{"compound": "Hf4ZnC2P", "space_group": "P-6m2", "method": "GGA-PBEsol", "remark": "without LO-TO splitting", "top zone-centre optical mode [1/cm]": 560}